First-principles data

Q: What does DFT-r2SCAN give for the 15 O atoms (those within 4 Å of the defect) at an O vacancy (charge +2; the missing O was bonded to 3 Ga; nearest metals Ga at 2.1 Å, Ga at 2.4 Å, Ga at 3.0 Å, Ga at 3.2 Å and Ga at 3.5 Å) in amorphous form of Ga<sub>2</sub>O<sub>3</sub> (remark: not checked against measurements; a learned potential made the glass; the structure isn't a minimum in HSE06; includes a lasting rearrangement of the glass; without the cell's charged background, about 0.2 eV higher per unit of positive charge)?
A: The average initial-state O 1s core-level binding energy shift relative to the same atoms in the defect-free structure is 0.10 eV.

Q: What does DFT-r2SCAN give for the 12 O atoms (those within 4 Å of the defect) at an O vacancy (charge +2; the missing O was bonded to 2 Ga and 1 Zn; nearest metals Zn at 2.2 Å, Ga at 2.3 Å, Ga at 2.3 Å, Ga at 3.0 Å and Ga at 3.2 Å) in amorphous multicomponent oxide with In, Ga and Zn cations in a mole ratio of 1:2:1 (remark: not checked against measurements; a learned potential made the glass; without the cell's charged background, about 0.2 eV higher per unit of positive charge)?
A: The average initial-state O 1s core-level binding energy shift relative to the same atoms in the defect-free structure is 0.35 eV.

Task: estimate the PBEsol on r²SCAN geometries result for the model's 3 O atoms bonded to three Ti and one Hf in the orthorhombic Hf0.5Zr0.5O2 in a stack of orthorhombic Hf<sub>0.5</sub>Zr<sub>0.5</sub>O<sub>2</sub> sandwiched between two TiN(111) electrodes (remark: atoms' shifts narrowly missed their lab check; one small model of the interface; the stack's own moments are left out; the shift's zero is unsure by a few tenths of an eV).
Answer: mean initial-state O 1s binding-energy shift (relative to the mean line 3 to 5.5 Å from the metal in the orthorhombic Hf0.5Zr0.5O2) 0.14 eV, lowest initial-state O 1s binding-energy shift (relative to the mean line 3 to 5.5 Å from the metal in the orthorhombic Hf0.5Zr0.5O2) 0.12 eV and highest initial-state O 1s binding-energy shift (relative to the mean line 3 to 5.5 Å from the metal in the orthorhombic Hf0.5Zr0.5O2) 0.16 eV

Q: What does DFT-r2SCAN give for the 14 O atoms (those within 4 Å of the defect) at an O vacancy holding two H (charge 0; as two H on metals; the missing O was bonded to 2 In, 1 Ga and 1 Zn; nearest metals Ga at 2.2 Å, Zn at 2.2 Å, In at 2.2 Å, In at 2.3 Å and In at 3.6 Å) in amorphous multicomponent oxide with In, Ga and Zn cations in a mole ratio of 10:1:1 (remark: not checked against measurements; a learned potential made the glass)?
A: The average initial-state O 1s core-level binding energy shift relative to the same atoms in the defect-free structure is 0.00 eV.

Task: estimate the DFT-r2SCAN result for the 11 O atoms (those within 4 Å of the defect) at interstitial H (charge -1; as H on metal; nearest metals Zn at 1.7 Å, In at 1.8 Å, Ga at 2.9 Å, Zn at 3.0 Å and In at 3.2 Å) in amorphous InGaZnO4 (remark: not checked against measurements; a learned potential made the glass; usually not the lowest form at this charge; includes a lasting rearrangement of the glass; without the cell's charged background, about 0.2 eV higher per unit of positive charge).
Answer: average initial-state O 1s core-level binding energy shift relative to the same atoms in the defect-free structure -0.10 eV

Q: What does DFT-r2SCAN give for the 99 O atoms in amorphous multicomponent oxide with In, Ga and Zn cations in a mole ratio of 2:1:1 (defect-free, quenched sample 2) (remark: not checked against measurements; a learned potential made the glass)?
A: The mean initial-state O 1s core-level shift (CLS) of the 14 sites with 3 In and 1 Zn nearest neighbours, relative to the mean binding energy of all O sites is 0.08 eV, the mean initial-state O 1s core-level shift (CLS) of the 6 sites with 1 In and 2 Ga nearest neighbours, relative to the mean binding energy of all O sites is -0.04 eV, the initial-state ⟨ΔE<sub>B</sub>⟩ for O 1s (3 sites coordinated by 1 In, 2 Ga and 1 Zn, relative to ⟨E<sub>B</sub>⟩ of all O sites) is 0.40 eV and the initial-state ⟨ΔE<sub>B</sub>⟩ for O 1s (13 sites coordinated by 1 In, 1 Ga and 1 Zn, relative to ⟨E<sub>B</sub>⟩ of all O sites) is -0.08 eV.

Q: What does DFT-r2SCAN give for the 96 O atoms in amorphous multicomponent oxide with In, Ga and Zn cations in a mole ratio of 3:1:2 (defect-free, quenched sample 1) (remark: not checked against measurements; a learned potential made the glass)?
A: The mean initial-state O 1s core-level shift (CLS) of the 3 sites with 3 In and 1 Ga nearest neighbours, relative to the mean binding energy of all O sites is -0.08 eV, the mean initial-state O 1s core-level shift (CLS) of the 21 sites with 3 In and 1 Zn nearest neighbours, relative to the mean binding energy of all O sites is 0.08 eV, the mean initial-state O 1s BE shift of the 6 atoms with 4 In nearest neighbors (vs. the overall O mean) is 0.03 eV, the mean initial-state O 1s core-level shift (CLS) of the 3 sites with 1 In and 2 Ga nearest neighbours, relative to the mean binding energy of all O sites is 0.46 eV, the initial-state ⟨ΔE<sub>B</sub>⟩ for O 1s (8 sites coordinated by 1 In, 1 Ga and 1 Zn, relative to ⟨E<sub>B</sub>⟩ of all O sites) is -0.14 eV and the initial-state ⟨ΔE<sub>B</sub>⟩ for O 1s (7 sites coordinated by 1 In, 1 Ga and 2 Zn, relative to ⟨E<sub>B</sub>⟩ of all O sites) is 0.25 eV.

Q: What does DFT-r2SCAN give for the 13 O atoms (those within 4 Å of the defect) at an O vacancy (charge 0; the missing O was bonded to 1 Ga and 2 Zn; nearest metals Zn at 1.6 Å, Ga at 1.6 Å, Zn at 2.2 Å, Zn at 2.6 Å and Ga at 3.3 Å) in amorphous multicomponent oxide with In, Ga and Zn cations in a mole ratio of 1:3:6 (remark: not checked against measurements; a learned potential made the glass)?
A: The average initial-state O 1s core-level binding energy shift relative to the same atoms in the defect-free structure is 0.00 eV.

Q: What does DFT-r2SCAN give for the 14 O atoms (those within 4 Å of the defect) at an O vacancy (charge 0; the missing O was bonded to 2 In and 1 Ga; nearest metals In at 1.5 Å, In at 1.8 Å, Ga at 1.9 Å, Ga at 3.5 Å and In at 3.6 Å) in amorphous In-Ga mixed oxide with a molar In-to-Ga ratio of 2:1 (remark: not checked against measurements; a learned potential made the glass)?
A: The average initial-state O 1s core-level binding energy shift relative to the same atoms in the defect-free structure is 0.02 eV.

Task: estimate the DFT-r2SCAN result for the 13 O atoms (those within 4 Å of the defect) at an O vacancy (charge +2; the missing O was bonded to 2 In, 1 Ga and 1 Zn; nearest metals Zn at 2.5 Å, In at 2.8 Å, Ga at 2.8 Å, In at 3.3 Å and In at 3.5 Å) in amorphous In-Ga-Zn oxide (In:Ga:Zn = 3:2:1) (remark: not checked against measurements; a learned potential made the glass; includes a lasting rearrangement of the glass; without the cell's charged background, about 0.2 eV higher per unit of positive charge).
Answer: average initial-state O 1s core-level binding energy shift relative to the same atoms in the defect-free structure 0.09 eV

Task: estimate the DFT-r2SCAN result for the 11 O atoms (those within 4 Å of the defect) at an O vacancy (charge +2; the missing O was bonded to 2 Ga and 1 Zn; nearest metals Zn at 1.9 Å, Ga at 2.2 Å, Zn at 2.5 Å, Zn at 2.6 Å and Ga at 2.9 Å) in amorphous multicomponent oxide with In, Ga and Zn cations in a mole ratio of 1:1:2 (remark: not checked against measurements; a learned potential made the glass; includes a lasting rearrangement of the glass; without the cell's charged background, about 0.2 eV higher per unit of positive charge).
Answer: average initial-state O 1s core-level binding energy shift relative to the same atoms in the defect-free structure 0.27 eV

Q: What does DFT-r2SCAN give for the 12 O atoms (those within 4 Å of the defect) at an O vacancy (charge 0; the missing O was bonded to 3 In and 1 Ga; nearest metals In at 1.7 Å, Ga at 1.7 Å, In at 2.6 Å, In at 2.8 Å and In at 3.5 Å) in amorphous In-Ga-Zn oxide (In:Ga:Zn = 3:1:1) (remark: not checked against measurements; a learned potential made the glass)?
A: The average initial-state O 1s core-level binding energy shift relative to the same atoms in the defect-free structure is 0.05 eV.

Task: estimate the DFT-r2SCAN result for the 11 O atoms (those within 4 Å of the defect) at an O vacancy (charge +2; the missing O was bonded to 2 Ga and 2 Zn; nearest metals Ga at 2.1 Å, Zn at 2.4 Å, Zn at 2.8 Å, Ga at 3.0 Å and Zn at 3.4 Å) in amorphous Ga-Zn mixed oxide with a molar Ga-to-Zn ratio of 1:2 (remark: not checked against measurements; a learned potential made the glass; includes a lasting rearrangement of the glass; without the cell's charged background, about 0.2 eV higher per unit of positive charge).
Answer: average initial-state O 1s core-level binding energy shift relative to the same atoms in the defect-free structure 0.21 eV

Q: What does PBEsol on HSE06 geometries give for the model's 10 O atoms bonded to four Al in the amorphous Al2O3 in a stack of amorphous Al<sub>2</sub>O<sub>3</sub> on an amorphous InGaZnO<sub>4</sub> substrate (remark: atoms' shifts narrowly missed their lab check; one small model of the interface; the band offset between the layers probably has the wrong sign)?
A: The average O 1s binding-energy shift in the initial-state approximation, referenced to the mean of the oxygen atoms inside the amorphous InGaZnO<sub>4</sub> is -0.58 eV, the min. initial-state O 1s CLS (vs. a-InGaZnO<sub>4</sub> interior average) is -0.97 eV and the maximum initial-state O 1s XPS chemical shift, measured from the mean peak position inside the amorphous InGaZnO<sub>4</sub> is 0.25 eV.

Task: estimate the DFT-r2SCAN result for the 12 non-hydroxyl O atoms (those within 4 Å of the defect) at interstitial H (charge -1; as a hydroxyl; nearest metals Ga at 2.4 Å, Zn at 2.5 Å, Zn at 2.5 Å, Zn at 2.6 Å and Zn at 3.0 Å) in amorphous Ga-Zn oxide (Ga:Zn = 1:5) (remark: not checked against measurements; a learned potential made the glass; it may ionize in a larger cell; metals trap two of the electrons, and in HSE06 such forms are almost never as stable as charge +1; includes a lasting rearrangement of the glass; without the cell's charged background, about 0.2 eV higher per unit of positive charge).
Answer: average initial-state O 1s core-level binding energy shift relative to the same atoms in the defect-free structure -0.01 eV

Task: estimate the DFT-r2SCAN result for the 20 non-hydroxyl O atoms (those within 4 Å of the defect) at an O vacancy holding two H (charge +2; as one H on metal and a hydroxyl; the missing O was bonded to 1 In and 3 Zn; nearest metals Zn at 1.9 Å, Zn at 1.9 Å, In at 2.4 Å, Zn at 2.5 Å and Zn at 3.0 Å) in amorphous In-Zn mixed oxide with a molar In-to-Zn ratio of 1:3 (remark: not checked against measurements; a learned potential made the glass; without the cell's charged background, about 0.2 eV higher per unit of positive charge).
Answer: average initial-state O 1s core-level binding energy shift relative to the same atoms in the defect-free structure 0.17 eV

Q: What does DFT-r2SCAN give for the 14 non-hydroxyl O atoms (those within 4 Å of the defect) at interstitial H (charge +1; as a hydroxyl; nearest metals Ga at 2.5 Å, In at 2.6 Å, Zn at 2.7 Å, Ga at 2.9 Å and Ga at 3.3 Å) in amorphous multicomponent oxide with In, Ga and Zn cations in a mole ratio of 1:3:2 (remark: not checked against measurements; a learned potential made the glass; without the cell's charged background, about 0.2 eV higher per unit of positive charge)?
A: The average initial-state O 1s core-level binding energy shift relative to the same atoms in the defect-free structure is 0.15 eV.

Task: estimate the DFT-r2SCAN result for the 10 non-hydroxyl O atoms (those within 4 Å of the defect) at interstitial H (charge +1; as a hydroxyl; nearest metals Zn at 2.4 Å, In at 2.4 Å, Zn at 2.6 Å, Ga at 2.7 Å and Zn at 2.9 Å) in amorphous multicomponent oxide with In, Ga and Zn cations in a mole ratio of 2:2:1 (remark: not checked against measurements; a learned potential made the glass; without the cell's charged background, about 0.2 eV higher per unit of positive charge).
Answer: average initial-state O 1s core-level binding energy shift relative to the same atoms in the defect-free structure 0.10 eV

Q: What does DFT-r2SCAN give for the 11 O atoms (those within 4 Å of the defect) at an O vacancy (charge +2; the missing O was bonded to 1 In, 1 Ga and 2 Zn; nearest metals Zn at 2.1 Å, Zn at 2.1 Å, In at 2.4 Å, Ga at 2.6 Å and In at 3.0 Å) in amorphous multicomponent oxide with In, Ga and Zn cations in a mole ratio of 2:1:3 (remark: not checked against measurements; a learned potential made the glass; without the cell's charged background, about 0.2 eV higher per unit of positive charge)?
A: The average initial-state O 1s core-level binding energy shift relative to the same atoms in the defect-free structure is 0.12 eV.

Q: What does PBEsol on HSE06 geometries give for the model's 23 O atoms bonded to two Zr and one Si in the amorphous SiO2 in a stack of monoclinic ZrO2(001) on amorphous SiO2 (remark: atoms' shifts narrowly missed their lab check; one small model of the interface; includes this model's interface dipole)?
A: The mean initial-state O 1s binding-energy shift (relative to the mean line inside the monoclinic ZrO2) is 0.09 eV, the lowest initial-state O 1s binding-energy shift (relative to the mean line inside the monoclinic ZrO2) is -0.32 eV and the highest initial-state O 1s binding-energy shift (relative to the mean line inside the monoclinic ZrO2) is 0.63 eV.

Q: What does PBEsol on r²SCAN geometries give for the model's 72 O atoms bonded to two Si in the amorphous SiO2 in a stack of amorphous SiO2 between Mo(110) electrodes with 1.8 more O per nm² (remark: atoms' shifts narrowly missed their lab check; one small model of the interface; the stack has a lower, rebuilt form; the shift's zero is unsure by a few tenths of an eV)?
A: The O 1s ΔBE (initial state, mean) vs. the a-SiO<sub>2</sub> average at 3–5.5 Å from the metal is 0.03 eV, the lowest oxygen 1s core-level binding-energy shift (initial state) from the average over the amorphous SiO<sub>2</sub> region 3 to 5.5 Å from the metal is -0.41 eV and the highest O 1s binding energy shift in the initial-state approximation, relative to the average binding energy in amorphous SiO<sub>2</sub> at 3–5.5 Å from the metal is 0.52 eV.

Q: What does DFT-r2SCAN give for the 11 O atoms (those within 4 Å of the defect) at an O vacancy (charge +2; the missing O was bonded to 4 Zn; nearest metals Zn at 2.1 Å, Zn at 2.5 Å, Zn at 2.6 Å, Zn at 2.7 Å and Zn at 3.7 Å) in amorphous In-Zn oxide (In:Zn = 1:5) (remark: not checked against measurements; a learned potential made the glass; includes a lasting rearrangement of the glass; without the cell's charged background, about 0.2 eV higher per unit of positive charge)?
A: The average initial-state O 1s core-level binding energy shift relative to the same atoms in the defect-free structure is 0.32 eV.

Q: What does PBEsol on HSE06 geometries give for the model's 4 O atoms bonded to three Al and one Zr in the amorphous Al2O3 in a stack of amorphous ZrO<sub>2</sub> on an amorphous Al<sub>2</sub>O<sub>3</sub> substrate (remark: atoms' shifts narrowly missed their lab check; one small model of the interface; includes this model's interface dipole)?
A: The average O 1s binding-energy shift in the initial-state approximation, referenced to the mean of the oxygen atoms inside the amorphous ZrO<sub>2</sub> is -0.07 eV, the min. initial-state O 1s CLS (vs. a-ZrO<sub>2</sub> interior average) is -0.43 eV and the maximum initial-state O 1s XPS chemical shift, measured from the mean peak position inside the amorphous ZrO<sub>2</sub> is 0.23 eV.

Q: What does DFT-r2SCAN give for the 14 O atoms (those within 4 Å of the defect) at an O vacancy (charge +2; the missing O was bonded to 1 In and 2 Ga; nearest metals Ga at 2.4 Å, In at 2.5 Å, Ga at 2.9 Å, Ga at 2.9 Å and Ga at 3.3 Å) in amorphous multicomponent oxide with In, Ga and Zn cations in a mole ratio of 1:4:1 (remark: not checked against measurements; a learned potential made the glass; without the cell's charged background, about 0.2 eV higher per unit of positive charge)?
A: The average initial-state O 1s core-level binding energy shift relative to the same atoms in the defect-free structure is 0.36 eV.